First-principles data

Q: What does LDA (VWN) give for cubic K2TaNbO6 (space group Fm-3m) (remark: doubtful: it includes the strain energy of another functional's geometry)?
A: The excess enthalpy over a mechanical mixture of Pm-3m KTaO3 and Pm-3m KNbO3 is 0.380 meV per atom.